First-principles data

Calculations on Cr3 Se8 Sn2 in C2/m, #12 with r2SCAN meta-GGA yield a Cr rms displacement from equilibrium along a, ⟨u_a²⟩^(1/2), at 298 K of 0.085 angstrom, a r.m.s. amplitude of vibration of chromium parallel to the b axis at 298 K of 0.085 angstrom, a root mean square atomic displacement (Cr, ∥ c, 298 K) of 0.095 angstrom, a Sn rms displacement from equilibrium along a, ⟨u_a²⟩^(1/2), at 298 K of 0.092 angstrom, a r.m.s. amplitude of vibration of tin parallel to the b axis at 298 K of 0.096 angstrom and a root mean square atomic displacement (Sn, ∥ c, 298 K) of 0.115 angstrom. With r²SCAN+rVV10, we obtain for Mg1 Mn1 Te2 in P-4m2, #115 a root mean square atomic displacement (Mg, ∥ c, 298 K) of 0.156 angstrom, an rms displacement of Mg perpendicular to c at 298 K of 0.147 angstrom, a root mean square atomic displacement (Mn, ∥ c, 298 K) of 0.150 angstrom, an rms displacement of Mn perpendicular to c at 298 K of 0.144 angstrom, a root mean square atomic displacement (Te, ∥ c, 298 K) of 0.144 angstrom and an rms displacement of Te perpendicular to c at 298 K of 0.134 angstrom. With r2SCAN meta-GGA, we obtain for CdSeO4 in Pmn21 a Cd rms displacement from equilibrium along a, ⟨u_a²⟩^(1/2), at 298 K of 0.100 angstrom, a r.m.s. amplitude of vibration of cadmium parallel to the b axis at 298 K of 0.122 angstrom, a root mean square atomic displacement (Cd, ∥ c, 298 K) of 0.113 angstrom, a Se rms displacement from equilibrium along a, ⟨u_a²⟩^(1/2), at 298 K of 0.093 angstrom, a r.m.s. amplitude of vibration of selenium parallel to the b axis at 298 K of 0.091 angstrom and a root mean square atomic displacement (Se, ∥ c, 298 K) of 0.095 angstrom. With r2SCAN meta-GGA, we obtain for Ba1 Cu1 La1 O4 in I4mm, #107 a root mean square atomic displacement (Ba, ∥ c, 298 K) of 0.065 angstrom, an rms displacement of Ba perpendicular to c at 298 K of 0.074 angstrom, a root mean square atomic displacement (La, ∥ c, 298 K) of 0.067 angstrom, an rms displacement of La perpendicular to c at 298 K of 0.075 angstrom, a root mean square atomic displacement (Cu, ∥ c, 298 K) of 0.083 angstrom and an rms displacement of Cu perpendicular to c at 298 K of 0.057 angstrom. Calculations on Al1 Ga1 Se3 Te1 Zn1 in P1, #1 with r²SCAN+rVV10 yield a Se rms displacement from equilibrium along a, ⟨u_a²⟩^(1/2), at 298 K of 0.102 angstrom, a r.m.s. amplitude of vibration of selenium parallel to the b axis at 298 K of 0.102 angstrom and a root mean square atomic displacement (Se, ∥ c, 298 K) of 0.097 angstrom. Calculations on As3 P1 Si2 Zn2 in C2, #5 with r2SCAN meta-GGA yield a Zn rms displacement from equilibrium along a, ⟨u_a²⟩^(1/2), at 298 K of 0.100 angstrom, a r.m.s. amplitude of vibration of zinc parallel to the b axis at 298 K of 0.097 angstrom, a root mean square atomic displacement (Zn, ∥ c, 298 K) of 0.097 angstrom, a Si rms displacement from equilibrium along a, ⟨u_a²⟩^(1/2), at 298 K of 0.079 angstrom, a r.m.s. amplitude of vibration of silicon parallel to the b axis at 298 K of 0.081 angstrom and a root mean square atomic displacement (Si, ∥ c, 298 K) of 0.081 angstrom. With r²SCAN+rVV10, we obtain for magnesium hexafluoroantimonate in C2, #5 a Mg rms displacement from equilibrium along a, ⟨u_a²⟩^(1/2), at 298 K of 0.097 angstrom, a r.m.s. amplitude of vibration of magnesium parallel to the b axis at 298 K of 0.098 angstrom, a root mean square atomic displacement (Mg, ∥ c, 298 K) of 0.097 angstrom, a Sb rms displacement from equilibrium along a, ⟨u_a²⟩^(1/2), at 298 K of 0.090 angstrom, a r.m.s. amplitude of vibration of antimony parallel to the b axis at 298 K of 0.093 angstrom and a root mean square atomic displacement (Sb, ∥ c, 298 K) of 0.089 angstrom. With r²SCAN+rVV10, we obtain for Mg4 Mn1 Se1 Te4 in I-4, #82 a root mean square atomic displacement (Se, ∥ c, 298 K) of 0.124 angstrom and an rms displacement of Se perpendicular to c at 298 K of 0.122 angstrom.